Sc2S2Se(100) surface (Immm), t_film = 14.9 Å / PBEsol / electron affinity χ: 4.07 eV